{"formula": "LiAlTe2", "sg": "P3m1", "xc": "r²SCAN", "volume [Å3/atom]": 27}
{"formula": "ordered CdSe0.75Te0.25", "sg": "Cm, no. 8", "xc": "MACE-MPA-0 (machine-learned potential)", "volume [Å3/atom]": 32}